We ran ωB97M-V//ωB97X-D3(BJ) on gaseous CF3CFCF (remark: not checked against measurements) and found that its ionization energy (adiabatic, cation rearranged) is 7.30 eV.

When gaseous Ru (name: ruthenium atom) is calculated with ωB97M-V//ωB97X-D3(BJ) (remark: not checked against measurements; an atom's spin-orbit lowering may be too small), the adiabatic IE is 6.88 eV.

We ran r2SCAN-D4//ωB97X-D3(BJ) on gaseous AlMe2 (name: dimethylaluminium) and found that its adiabatic IE is 6.26 eV.

When gaseous As(iPr) (name: isopropylarsenic) is calculated with ωB97M-V//ωB97X-D3(BJ) (remark: not checked against measurements), the adiabatic IE is 7.82 eV.

When gaseous CH3CHNCHNCH(CH3)2 is calculated with ωB97M-V//ωB97X-D3(BJ) (remark: not checked against measurements), the adiabatic IE is 8.39 eV.

When gaseous MnI(CO)5 (name: pentacarbonyliodomanganese) is calculated with B2GP-PLYP-D3(BJ)//ωB97X-D3(BJ) (remark: not checked against measurements; the double hybrid and the other functionals disagree), the adiabatic IE is 9.39 eV.

When gaseous c-Si6H12 (name: cyclohexasilane) is calculated with r2SCAN-D4//ωB97X-D3(BJ), the adiabatic IE is 8.59 eV.